orthorhombic CoFe5MnPt (#38) by DFT-PBEsol -> V/N 11.8 A^3/atom
MgZn4 (C2/m) by DFT-PBEsol -> a-axis lattice constant 8.676 angstrom, lattice parameter b 4.053 angstrom, unit-cell parameter c 6.107 angstrom
hexagonal ordered ScSe0.5S0.5 (#194), Cl_Se, 1 out of 8 by DFT-PBEsol -> density of states within about 0.4 eV of the Fermi energy 0.410 states/eV per atom
orthorhombic indium dibromide (InBr2) (#52), (001) facet, 10.3 Å thick film by r²SCAN+SOC (remark: doubtful: it includes the strain energy of another functional's geometry) -> E_surf 0.05 J/m2
rhombohedral CsF6Re(11-20) surface (#148), 4.0 Å thick film by DFT-HSE06 -> maximum local spin moment 1.132 μB
monoclinic GaRhZn2 (#11) by DFT-r2SCAN -> V/N 14.0 A^3/atom
tetragonal Ag3InMg4 (#123), neutral Va_Ag (site 2 of 3), 64-site supercell by DFT-r2SCAN -> density of states within about 0.4 eV of the Fermi energy 0.264 states/eV per atom
tetragonal I2La2O8Sb3Y (#107) by SevenNet-l3i5 (machine-learned potential) -> transverse sound velocity v_t of the polycrystalline aggregate 2.110 km/s, θ_D^el 261.7 K
triclinic Au2Cu3Pt2 (#2) by DFT-r2SCAN -> a-axis lattice constant 2.793 angstrom, lattice parameter b 6.034 angstrom, unit-cell parameter c 6.714 angstrom
orthorhombic Ca5SrZn6 (#65) by DFT-PBEsol (remark: without LO-TO splitting) -> ω_max(Γ) 197 cm⁻¹
triclinic Ag4AlGa3Te12Zn4 (#1) by DFT-PBEsol -> E_f -0.28 eV/atom
hexagonal Co3SiTi2(10-10) surface (#194), 4.1 Å thick film by SOGGA (remark: doubtful: it includes the strain energy of another functional's geometry) -> E_surf 3.03 J/m2
cubic Ni7Pd (#225), neutral Pd_Ni (next to 12 Ni), 32-site supercell, μ_Ni at the Ni-rich limit by DFT-r2SCAN -> energy of formation -0.31 eV
hexagonal hafnium diboride by PBEsol+SOC -> density of states within about 0.4 eV of the Fermi energy 0.096 states/eV per atom
tetragonal CoTa8 (#139) by DFT-PBEsol -> density of states within about 0.2 eV of the Fermi energy 0.922 states/eV per atom, G_Hill 71.63 GPa, Hill-averaged Young's modulus 193.2 GPa, c11 320.0 GPa, c12 156.4 GPa, c13 166.7 GPa
trigonal Ag2As2CaSr(11-20) surface (#164), 4.5 Å thick film by r²SCAN+rVV10 -> E_surf 0.95 J/m2